crystal, theory, remark, theoretical energy band gap [eV]
pyrochlore erbium stannate, r2SCAN, 4f levels left out, 3.57